magnesium zinc sulfide MgZnS2 [Pmc2_1], (0 1 0) surface, 13.5 Å film; sX-LDA; EA: 3.44 eV
SnZnSSe [P3m1], 2D sheet, 2 layers; LDA (remark: doubtful); EA: 4.16 eV
Ag5F4Br [I4/m], (1 0 0) surface, 7.8 Å film; HSEsol (remark: doubtful: the cells may differ in a second way, such as a distortion that only some of them made, so their differences needn't come from the stated change); EA: 4.37 eV
Sr2SbSnP [P2_1/m], (0 1 0) surface, 13.2 Å film; r²SCAN; EA: 3.48 eV
Sn2GeS2Se4 [C2/m], 2D sheet, 2 layers; HSE06+D3; EA: 5.25 eV
bismuth aluminum oxide BiAlO3, (001) surface slab, about 10 Å thick (on the ordered crystal's own axes), with Ga for the outermost Bi; PBEsol; EA: 3.65 eV
calcium copper antimonide CaCuSb [P6_3/mmc], (11-20) surface, 4.4 Å film; HSE03+SOC; EA: 2.90 eV
VOBr2 [Immm], 2D sheet, 3 layers; HSE06+D3(BJ) (remark: doubtful: this k-mesh is coarse for a metal); EA: 6.14 eV
YFBr2, neutral Br vacancy in a sheet, 36-atom cell; r²SCAN (remark: doubtful); EA: 3.50 eV
In3GaNAs3 [Cm], (0 1 0) surface, 4.0 Å film; HSE06; EA: 3.42 eV
silver tantalum oxide AgTaO3 [P4/mbm], (1 0 1) surface, 6.4 Å film; HSE06; EA: 3.35 eV
silver zinc gallium selenide AgZnGaSe3 [Cm], (0 1 0) surface, 8.0 Å film; N12-SX (remark: doubtful: this k-mesh is coarse for a metal); EA: 3.56 eV
Ba5Sb4 [Cmce], (001) surface, 4.5 Å film; HSE06; EA: 1.82 eV
zirconium titanium sulfide ZrTiS4, zirconium-site hafnium in a sheet, 1 in 6; HSE06; EA: 5.44 eV
indium aluminum arsenide InAl2As3 [Pmn2_1], (1 0 0) surface, 4.1 Å film; PBEsol; EA: 3.76 eV
Hf2Pt3S7Se3, 2D sheet; HISS+SOC (remark: doubtful); EA: 4.43 eV
Li2EuGeS4 [I-42m], (1 0 0) surface, 13.0 Å film; HSE06; EA: 4.04 eV
potassium cadmium tin sulfide K2CdSnS4 [C2], (1 0 0) surface, 14.2 Å film; r²SCAN; EA: 3.68 eV
potassium sodium antimonide KNa2Sb [Fm-3m], (1 1 0) surface, 13.6 Å film; vdW-DF-cx; EA: 2.23 eV; vs experiment: KNa2Sb (cubic, Fm-3m): electron affinity 1 eV (p-type photocathode)
lithium lanthanum arsenide Li3LaAs2 [P-3m1], (10-10) surface, 7.5 Å film; HSE12s; EA: 3.05 eV
PbBiO2Cl [Cmcm], (110) surface, 10.2 Å film; HSE06; EA: 2.61 eV
CaF2 [Fm-3m], (311) surface, 9.8 Å film; HSEsol; EA: 1.15 eV
sodium silver thallium selenide NaAg2TlSe2 [P-3m1], (11-20) surface, 8.9 Å film; WC; EA: 3.79 eV
copper iridium sulfide CuIrS2 [C2/m], (1 0 0) surface, 11.7 Å film; PBEsol; EA: 3.77 eV